With PET-MAD-S 1.6 (machine-learned potential), we obtain for ScTaP2 in P-3m1 a volume per atom of 18 Å^3/atom.
Calculations on TiAsCl in P3m1 with hybrid DFT (HSE06) yield a theoretical smallest valence-to-conduction band gap at the same k-point of 1.658 eV.